Simulation summary

Q: What does transition-state theory on ωB97M-V//r2SCAN+rVV10 give for the reaction O-H* + SiH2(NEt2)2 → O-SiH2(NEt2)* + HNEt2 (first ligand exchange) on hydroxylated m-HfO₂(1̄11) surface bearing 2.3 terminal and 2.3 bridging OH plus 2.3 H₂O per nm² (lateral cell area of 1.31 nm²) (remark: r2SCAN+rVV10 missed its lab check on barriers; a lower path may exist; other bonds change too)?
A: The log10 of the rate constant of crossing the barrier in s⁻¹ (from the adsorbed state, 100 °C) is -3.2, the log10 of the rate constant of crossing the barrier in s⁻¹ (from the adsorbed state, 200 °C) is 0.1, the log10 of the rate constant of crossing the barrier in s⁻¹ (from the adsorbed state, 300 °C) is 2.2 and the log10 of the rate constant of crossing the barrier in s⁻¹ (from the adsorbed state, 400 °C) is 3.8.

Task: estimate the transition-state theory on HSE06-D3(BJ)//r2SCAN+rVV10 with a ωB97M-V cluster correction result for the reaction Si-H* + V(NMe2)4 → Si-V(NMe2)3* + HNMe2 (ligand exchange on a hydrogen-ended surface) on dimerized Si(100)-(2×1), θ(H) = 1 ML, one H on every dimer atom (lateral cell area of 1.18 nm²) (remark: not checked against measurements; a lower path may exist).
Answer: log10 of the rate constant of crossing the barrier in s⁻¹ (from the adsorbed state, 100 °C) -1.0, log10 of the rate constant of crossing the barrier in s⁻¹ (from the adsorbed state, 200 °C) 1.8, log10 of the rate constant of crossing the barrier in s⁻¹ (from the adsorbed state, 300 °C) 3.7 and log10 of the rate constant of crossing the barrier in s⁻¹ (from the adsorbed state, 400 °C) 5.0

Task: estimate the transition-state theory on r2SCAN+rVV10 result for the reaction O-AlMeCl* + N2O → O-AlCl(OMe)* + N2 (oxidant's insertion; following O-H* + AlMe2Cl → O-AlMeCl* + CH4; the grafted Al is bonded to one O and one OH of the surface) on OH-terminated α-cristobalite SiO₂(101) with 4.9 OH nm⁻² as single silanols (lateral cell size 1.63 nm²) (remark: not checked against measurements).
Answer: log10 of the rate constant of crossing the barrier in s⁻¹ (from the adsorbed state, 300 °C) -2.2 and log10 of the rate constant of crossing the barrier in s⁻¹ (from the adsorbed state, 400 °C) 0.0

Q: What does transition-state theory on HSE06-D3(BJ)//r2SCAN+rVV10 give for the reaction AsH2* + H* → AsH* + H2(g) (elimination from an adsorbed fragment; the group's H leaves with the other site's H) at two bonded surface atoms (Ge-AsH2 and Ge-H) on Ge(110) surface with its remaining dangling bonds terminated by H (lateral cell area of 1.36 nm²) (remark: not checked against measurements)?
A: The log10 of the rate constant of crossing the barrier in s⁻¹ (300 °C) is -1.8, the log10 of the rate constant of crossing the barrier in s⁻¹ (400 °C) is 0.6 and the log10 of the rate constant of crossing the barrier in s⁻¹ (500 °C) is 2.3.